Simulation summary

| crystal | symmetry | system | theory | remark | result |
|---|---|---|---|---|---|
| GaAsS4 | I-4 | - | PET-OMAD-S+D3(BJ) (machine-learned potential) | doubtful: it relaxed to a cell whose proportions differ from the given one's by over 8% | lowest optical phonon at the zone centre (negative if imaginary) 89.89 cm⁻¹ |
| Hf3CN2 | P-62m | in the unit cell of Nb3CN2 | TM | - | calculated band gap 0.00 eV |
| TaReS3Te | P3m1 | - | SCAN+rVV10 | - | volume 19.5 Å³ per atom |
| Ti7MnGe4 | C2/m | +1.6% (001) biaxial strain, out-of-plane dimension fixed | HSE | - | calculated band gap 0.00 eV |
| AcF2I | P-3m1 | -1.6% [1-100] uniaxial strain | r2SCAN+rVV10 | - | calculated band gap 4.74 eV |
| MgCd2HgS4 | Pm | - | GGA-PBEsol | - | formation energy -0.73 eV per atom |
| In4NSb2As | Pmm2 | - | GGA-PBEsol | - | calculated band gap 0.00 eV |
| Rh2Cu3 | R-3m | +1% equibiaxial strain in (0001) | SG4 | - | calculated band gap 0.00 eV |